Simulation summary

- In2AsBi (I-42d), (110) surface, 9.2 Å film: HSE06 (remark: doubtful: it includes the strain energy of another functional's geometry) surface energy 0.4 J/m²
- In2AgNi (Imm2, no. 44), (100)-oriented surface, 8.8 Å film: PBEsol surface energy 1.0 J/m²